[PW91] BeS2SeZn2 in P3m1, no. 156, (11-20) face, 5.6 Å thick: ionisation energy = 6.03 eV